{"formula": "GaInN2", "sg": "P3m1, #156", "xc": "DFT-PBE", "bulk elastic modulus [GPa]": 140}
{"formula": "SnZn2GeO6", "sg": "R3, #146", "xc": "SevenNet-l3i5+D3(BJ) (machine-learned potential)", "bulk elastic modulus [GPa]": 187}